Computed values

According to PET-MAD-S 1.6 (machine-learned potential), Na$_2$LiTl$_2$Br$_5$ (C2/m) (remark: doubtful: the cell and its end members may not have kept one structure) has a Na$_3$Tl$_2$Br$_5$–Li$_3$Tl$_2$Br$_5$ mixing energy (C2/m endmembers as reference) of 21.52 meV/atom.